{"formula": "RbGaH4", "sg": "I-4m2", "xc": "DFT-LDA", "mean electron mass [m_e]": 0.35}